First-principles data

[DFT (r2SCAN)] theta-Al2O3, neutral V_Al (4-fold site), O-rich environment, 30 atoms per supercell: defect formation energy = 4.35 eV
[MACE-MPA-0 (machine-learned potential)] SiGe in Pmma, No. 51, neutral Cu_i, Si-rich environment, 32 atoms per supercell: defect formation energy = 1.35 eV
[DFT (PBE)] Ge3Si3N8 in P-6, No. 174, neutral Si_Ge, relative to the pure elements, supercell of 28 atoms (remark: doubtful: it includes the strain energy of another functional's geometry): defect formation energy = -2.75 eV
[DFT (PBEsol)] ilmenite-type ZnGeO3 in R-3, neutral Zn vacancy, 40-atom cell, from the pure elements: defect formation energy = 5.97 eV
[DFT (PBE)] LaPdGa3 in I-4m2, No. 119, neutral V_Pd, relative to the pure elements, supercell of 25 atoms (remark: doubtful: it includes the strain energy of another functional's geometry): defect formation energy = 1.41 eV
[r2SCAN+D3(BJ)] Bi3Se4 in R-3m, No. 166, neutral Bi_Se (3-fold site), Bi-rich environment, 28 atoms per supercell: defect formation energy = -0.36 eV
[PBE+D3(BJ)] TaSnSe4 in P2/m, No. 10, neutral V_Sn, relative to the pure elements, supercell of 24 atoms: defect formation energy = 2.04 eV
[DFT-LDA] Mo3ReS8 in Pmm2, neutral S vacancy (site 4 of 4), 24-atom cell, from the pure elements (remark: doubtful: it includes the strain energy of another functional's geometry): defect formation energy = 2.14 eV
[DFT (PBE)] orthorhombic W2C, neutral N_i, W-rich environment, 24 atoms per supercell: defect formation energy = 1.44 eV
[SevenNet-l3i5 (machine-learned potential)] orthorhombic MgGeN2 in Pna21, neutral Ge interstitial, 32-atom cell, from the pure elements: defect formation energy = 6.57 eV
[PET-OMat-S (machine-learned potential)] antifluorite Ca2Ge, neutral V_Ge, Ge-rich environment, 48 atoms per supercell: defect formation energy = 2.60 eV
[PET-OMat-S (machine-learned potential)] Heusler FeCo2Ge, neutral V_Ge, relative to the pure elements, supercell of 32 atoms: defect formation energy = 1.91 eV
[DFT (PBEsol)] SiGe5N8 in Pm, neutral N vacancy (site 1 of 8), 28-atom cell, from the pure elements: defect formation energy = 3.55 eV
[DFT (PBEsol)] SrMgSe2 in R-3m, neutral Se vacancy, under -1.5% of biaxial strain in the (0001) plane ({111} on the underlying cubic axes), 28-atom cell, from the pure elements: defect formation energy = 4.21 eV
[MACE-MPA-0 (machine-learned potential)] NaSnP in P6_3mc, No. 186, neutral P_i, relative to the pure elements, supercell of 24 atoms: defect formation energy = 1.13 eV
[DFT (r2SCAN)] W5Ge3 in P6_3/mcm, No. 193, neutral V_Ge, Ge-rich environment, 32 atoms per supercell: defect formation energy = 0.83 eV